Simulation summary

r2SCAN meta-GGA predicts that CaLa2Ru6P6 (Immm) has a modulus of the lanthanum nuclear quadrupole coupling e²Qq/h of 32.3 MHz and a position of the highest-frequency peak in the lanthanum NQR spectrum of 6.88 MHz.
r2SCAN+U predicts that CoSr2O3Cl (#11) has a modulus of the chlorine nuclear quadrupole coupling e²Qq/h of 1.06 MHz and a position of the highest-frequency peak in the chlorine NQR spectrum of 0.535 MHz.